| crystal | symmetry | system | theory | remark | result |
|---|---|---|---|---|---|
| AsGa3Sb2 | P3m1, no. 156 | P_{Sb} (site 2 of 2), 1/8 substitution | PBE | - | average DOS within approximately ±0.4 eV of the Fermi level 0.039 states/eV per atom |
| iron chromium sulfide | Fd-3m, no. 227 | Fe_{Cr}^×, 28-atom host supercell | r²SCAN | - | average DOS within approximately ±0.4 eV of the Fermi level 0.370 states/eV per atom; electron spin polarization in an energy window around EF 68.55 %; net spin magnetic moment per cell 8.082 Bohr magnetons; maximum spin magnetic moment on a single atom 3.116 Bohr magnetons |
| LaY2 | P-6m2, no. 187 | - | PBE | - | average DOS within approximately ±0.4 eV of the Fermi level 1.737 states/eV per atom |
| PtSe4Sn | P2/m, no. 10 | - | rev-vdW-DF2 | - | average DOS within approximately ±0.4 eV of the Fermi level 0.145 states/eV per atom |
| FeGeIr2Ni4 | Pmmm, no. 47 | at a (100) biaxial strain of -0.5%, indices referred to the ordered structure's axes | r2SCAN+rVV10 | - | average DOS within approximately ±0.4 eV of the Fermi level 0.617 states/eV per atom; electron spin polarization in an energy window around EF -25.88 %; maximum spin magnetic moment on a single atom 3.217 Bohr magnetons |
| NbSb2Ta5 | P-4m2, no. 115 | - | PBE | - | average DOS within approximately ±0.4 eV of the Fermi level 0.493 states/eV per atom; mixing energy relative to Nb3Sb and Ta3Sb in the Pm-3n structure -0.070 meV per atom |
| FeNiS2Tl | I-4m2, no. 119 | - | RPBE | not the ground state | average DOS within approximately ±0.4 eV of the Fermi level 0.653 states/eV per atom; electron spin polarization in an energy window around EF 26.66 %; maximum spin magnetic moment on a single atom 1.698 Bohr magnetons |
| GeSi8C3 | P3m1 | neutral Si vacancy (site 8 of 8), 36-atom cell | GFN1-xTB (tight binding) | - | average DOS within approximately ±0.4 eV of the Fermi level 0.189 states/eV per atom |